Gd3WB7 (Cmcm, No. 63) | DFT (r2SCAN) | g(E_F): 0.17 per eV per atom
Ta2Nb6Mo (P-1, No. 2) | DFT (r2SCAN) | g(E_F): 1.20 per eV per atom
AgInGaBi (F-43m, No. 216) | DFT (r2SCAN) | g(E_F): 0.18 per eV per atom
MgNiZn3 (P1) | DFT (r2SCAN) | g(E_F): 0.28 per eV per atom